DFT results

According to GGA-PBEsol, Ta2PdAu3 (P4mm) has a mean atomic volume of 16.6 Å^3/atom.